Simulation summary

crystal	case	method	remark	charge state with minimum formation energy at the Si₀.₅Ge₀.₅ VBM [e]	q(E_F = E_CBM), Si₀.₅Ge₀.₅ [e]
V_Si near the interface of a pseudomorphic Si₀.₅Ge₀.₅ epilayer on Si(001)	7.5 Å into the Si from interface 1, at a site bonded to 4 Si	HSE06	one site in one model; shallow levels aren't counted	0.00	-2
interstitial H near the interface of SiO₂ on Si₀.₅Ge₀.₅(001) strained to Si	4.0 Å into the Si0.5Ge0.5 from interface 2, bonded to 2 Si at charge +1, bonded to 1 Si at charge -1	TASK	one site in one model; shallow levels aren't counted; its depth differs with its charge	1	-1